First-principles data

Au4LaSr3 (No. 229) by DFT (r2SCAN) => reflection dip wavelength λ_dip 460 nm, dip reflectivity R_dip 9 %
FeMnW (No. 166) by DFT (r2SCAN) => total spin magnetization with SOC 0.55 μB per formula unit